DFT results

Formula	Symmetry	Theory	Surface energy [J/m2]
(11-23)-oriented GeI3 surface	R-3	r2SCAN+rVV10	0.1